- a free-standing (10-10) film of 6 cation layers cut from wurtzite (P63mc) ZnO, 2×1 cell, with 1 × (O replaced by 2 Cl) on each face per 34 Å² cell: r2SCAN on r2SCAN+rVV10 geometries (remark: not checked against measurements) γ_surf (mean of both faces, relative to the crystal and free HCl and H2O at 0 K) 0.05 J m-2, energy relative to the bulk wurtzite (P63mc) phase and free HCl and H2O at 0 K 9.3 meV per cation, ΔE per O → 2 Cl exchange vs. the bare slab (HCl in, H₂O out, negative if favorable) -2.231 eV, vacuum-level difference ΔE_vac between the two sides (absolute value) 0.01 eV